Calculated properties

| crystal | symmetry | functional | calculated band gap by G0W0 [eV] |
|---|---|---|---|
| Bi2O2(SO4) | C2/c | G₀W₀@r2SCAN | 4.57 |